Task: estimate the r2SCAN result for cubic Y$_4$PdTl$_{12}$ in Im$\bar{3}$m, #229.
Answer: magnetic moment per atom 0.00 Bohr magnetons per atom

Task: estimate the r2SCAN result for Zn6Ge3Se5S7 in Cm.
Answer: volume per atom 22.6 Å³/atom